Computed values

According to SOGGA, Ag₂ZnF₅(001) surface (space group #63) (film thickness 10.6 Å) has a calculated energy band gap of 0.00 eV. According to hybrid DFT (HSE06), the (100) surface of LaIr2GeSi (space group I4mm) (16.5 Å film) has a calculated energy band gap of 0.00 eV. At the hybrid DFT (HSE06) level, SrGeF6 (space group P312) (remark: doubtful: two programs disagree under PBEsol) shows a calculated energy band gap of 8.71 eV. According to HISS+SOC, CaMgAu₂(110) surface (space group #123) (film thickness 7.2 Å) has a calculated energy band gap of 0.00 eV. According to PBEsol+DMFT, Ti₃In(110) surface (space group #225) (film thickness 4.6 Å) has a calculated energy band gap of 0.00 eV. According to DFT (r2SCAN), K₂BaCd₂Te₄(010) surface (space group #12) (film thickness 6.9 Å) has a calculated energy band gap of 0.40 eV. At the DFT (PBEsol) level, a (100) film of ScHfSn (about 8 Å thick ({110} on the underlying tetragonal axes)) shows a calculated energy band gap of 0.00 eV. At the DFT-LDA level, the (001) surface of RbI3 (space group Pnma) (14.7 Å film) shows a calculated energy band gap of 1.94 eV. According to DFT (r2SCAN), ScWN₃ (space group #11) has a calculated energy band gap of 1.83 eV. According to r²SCAN+SOC, the (010) surface of Pt5AgZn6 (space group Cmmm) (6.0 Å film) has a calculated energy band gap of 0.00 eV. According to GAM, Ca2MgCoS4 (space group Pmm2) has a calculated energy band gap of 0.00 eV. At the hybrid DFT (HSE06) level, AuAsO4 (space group C2/c) shows a calculated energy band gap of 3.72 eV. According to DFT-LDA, Ag₂HgBr₄(101) surface (space group #121) (film thickness 10.7 Å) has a calculated energy band gap of 1.43 eV. At the HSE12s level, ScBi₃O₆(010) surface (space group #14) (film thickness 6.2 Å) shows a calculated energy band gap of 3.34 eV. According to DFT (PBEsol), BeHgZn₃Te₅(100) surface (space group #44) (film thickness 4.3 Å) has a calculated energy band gap of 1.68 eV. At the r²SCAN+D3(BJ) level, a sheet of Ga2SeS (space group Cm) (2 layers) shows a calculated energy band gap of 2.23 eV. According to DFT-LDA, Ba₃Zn₂Ge₂ (space group #71) has a calculated energy band gap of 0.00 eV. At the DFT (PBEsol) level, Mg₂La₃Au₃Sn(010) surface (space group #38) (film thickness 13.1 Å) shows a calculated energy band gap of 0.00 eV. According to hybrid DFT (HSE06), Y₃Co₂Ni(110) surface (space group #123) (film thickness 9.4 Å) has a calculated energy band gap of 0.00 eV. According to DFT (PBEsol), Mg₆Sn₂O (space group #164) has a calculated energy band gap of 0.00 eV. According to WC, PbClI(100) surface (space group #129) (film thickness 14.2 Å) has a calculated energy band gap of 2.49 eV. At the hybrid DFT (HSE06) level, a thin (100)-oriented layer of Ca₃Mg₂Al₇ (thickness t ≈ 14 Å (ordered-cell indices)) shows a calculated energy band gap of 0.00 eV. According to hybrid DFT (HSE06), W₃Si₄(100) surface (space group #139) (film thickness 6.3 Å) has a calculated energy band gap of 0.00 eV. According to hybrid DFT (HSE06), SnZnS₂ (space group #186) has a calculated energy band gap of 0.98 eV.